Task: estimate the PET-OMAD-S (machine-learned potential) result for TiRh₂Sn in Immm.
Answer: bulk modulus 191 GPa

Task: estimate the MACE-MPA-0 (machine-learned potential) result for Ca₆Sn₂O in P3̄m1.
Answer: bulk modulus 39 GPa

Task: estimate the r2SCAN result for ZrNbIr₁₀ in C2/m.
Answer: bulk modulus 325 GPa

Task: estimate the PET-OMat-S (machine-learned potential) result for PtSnSe in Pca2₁.
Answer: bulk modulus 104 GPa

Task: estimate the PBEsol result for RuIr₃S₈ in R3̄.
Answer: bulk modulus 189 GPa

Task: estimate the HSE06 result for Ti₄C₃Ge MAX phase.
Answer: bulk modulus 211 GPa

Task: estimate the PBEsol result for Cd4HgO5 in C2/m.
Answer: bulk modulus 143 GPa

Q: What does PBEsol give for Ti₃Co₂ in P4/mmm?
A: The bulk modulus is 159 GPa.

Task: estimate the PBEsol result for Cd₅S₄Se in R3̄m.
Answer: bulk modulus 81 GPa

Q: What does PBEsol give for Y₃PdAl₅ in P6̄2m?
A: The bulk modulus is 90 GPa.

Q: What does SevenNet-0 (machine-learned potential) give for Ba₂Mg₂Ga in C2/c?
A: The bulk modulus is 23 GPa.

Task: estimate the PET-OMat-S (machine-learned potential) result for Ag12In3Au in Im-3m.
Answer: bulk modulus 83 GPa

Task: estimate the r2SCAN result for Y₂Ir₃Rh in R3̄m.
Answer: bulk modulus 201 GPa

Task: estimate the HSE06 result for Hf₂WCr₃ in R3̄m.
Answer: bulk modulus 216 GPa

Task: estimate the PBEsol result for V₄Al₅ in I4/mmm.
Answer: bulk modulus 142 GPa

Q: What does MEAM (force field) give for Pt₈Al in I4/mmm?
A: The bulk modulus is 283 GPa.